Simulation summary

Compound & Case & Method & Remark & Log10 of the permeability in mol/(m s Pa) (that cell's, dilute gas, 25 °C) \\
\hline
amorphous SiO2 of ordinary density, built by bond switching & one CO2 molecule, at one cell's bottleneck, in a ring of 7 Si and 7 O atoms, centred 2.42 Å from the nearest atom of the undisturbed glass, closest contact C to O 2.55 Å & transition-state theory on r²SCAN+rVV10 & not checked against measurements; the glass is a bond-switching model; may hold only below about 10^4 Pa; uncertain by an order of magnitude or more; a real film may be far more permeable & -26.3 \\